Calculated properties

HISS predicts that V_In near the Al₂O₃/In-terminated InP(001) interface (1.2 Å into the InP from interface 1, the upper cation-terminated (001) face of InP against Al2O3, at a site bonded to 2 O + 2 P) (remark: one site in one model; a metastable level in HSE06; the defect moves or rebonds away from this site; the same calculation in HSE06 missed its lab check) has a thermodynamic charge-state transition energy (0/-1) from the valence band top of InP of 1.26 eV.

hybrid DFT (HSE06) predicts that an In vacancy near the interface of pseudomorphic In0.5Ga0.5As on InP(001) (8.1 Å into the In0.5Ga0.5As from interface 1, at a site bonded to 4 As) (remark: one site in one model; the defect moves or rebonds away from this site; not converged with the cell's size; this method missed its lab check) has a thermodynamic charge-state transition energy (+1/-2) from the valence band top of InP of 0.94 eV and a CTL (+1/-2) depth below the InP CBM of 0.38 eV.